{"compound": "FeGe2Mn3", "space_group": "Amm2", "system": "(211) surface", "method": "r2SCAN+rVV10", "γ_surf [J m⁻²]": 1.5}
{"compound": "distrontium cerium oxide", "space_group": "Pbam", "method": "DFT-r2SCAN", "K0 [GPa]": 103}
{"compound": "AgScO2", "space_group": "P63/mmc", "method": "PBEsol, with HSE06's band energies", "product of the hole mobility and the 3/2 power of the relative DOS effective mass [cm2/V·s]": 150, "ab-plane hole mobility μh for tetragonal, trigonal or hexagonal symmetry [cm2/V·s]": 10}
{"compound": "ordered Cd0.5Zn0.5Te0.25Se0.75", "space_group": "C2", "system": "temperature: 300, mass of: Cd, mass: 65.4", "method": "Boltzmann equation in r2SCAN, with Cd's mass set to 65.4", "relative coherence contribution to the lattice thermal conductivity at 300 K (BTE, r2SCAN, one element's mass changed) [%]": 1.82, "four-phonon scattering fraction for heat-carrying modes at 300 K from the Boltzmann transport equation with r2SCAN and an altered atomic mass for one element [%]": 17.5, "phonon mean free path at 50% cumulative lattice thermal conductivity at 300 K (BTE, r2SCAN, one element's mass changed) [nm]": 98.8, "lattice thermal conductivity along the a axis at 300 K from the Boltzmann transport equation in r2SCAN with the atomic mass of one element changed [W/(m K)]": 6.68, "b-axis lattice thermal conductivity at 300 K (BTE, r2SCAN) with the atomic mass of one element changed [W/(m K)]": 6.73, "c-axis lattice thermal conductivity at 300 K from the Boltzmann transport equation in r2SCAN with the atomic mass of one element altered [W/(m K)]": 6.81}
{"compound": "AgCa2F8La", "space_group": "P4/mmm", "system": "(111) surface", "method": "DFT-r2SCAN", "γ_surf [J m⁻²]": 0.5}
{"compound": "Ni4TiGeO8", "space_group": "F-43m", "system": "(100) surface", "method": "r2SCAN+U", "γ_surf [J m⁻²]": 1.6}
{"compound": "CoCu2O5Si", "space_group": "C2/m", "system": "temperature: 300, grain: 50", "method": "Boltzmann equation in PET-OMat, on a structure that the potential relaxed and DFT didn't", "remark": "without scattering by spins", "average phonon thermal conductivity at 300 K from Boltzmann transport with an ML potential [W/(m K)]": 2.55, "MLIP-BTE lattice thermal conductivity κL in the best-conducting direction at 300 K [W/(m K)]": 3.79, "Boltzmann-transport lattice thermal conductivity κl along the poorest-conducting direction at 300 K from a machine-learned force field [W/(m K)]": 1.62, "anisotropy factor κ_lat(max)/κ_lat(min) at T = 300 K from the BTE with MLIP force constants": 2.34, "isotopically pure mean κL at 300 K (MLIP, BTE) [W/(m K)]": 2.55, "300 K lattice thermal conductivity (LTC) along a from the Peierls–Boltzmann equation using a machine-learned potential [W/(m K)]": 2.39}
{"compound": "AlC2TaTi2", "space_group": "P6_3/mmc", "method": "r2SCAN with the coupling to phonons", "γ (r2SCAN) [mJ/(mol K²)]": 6.53}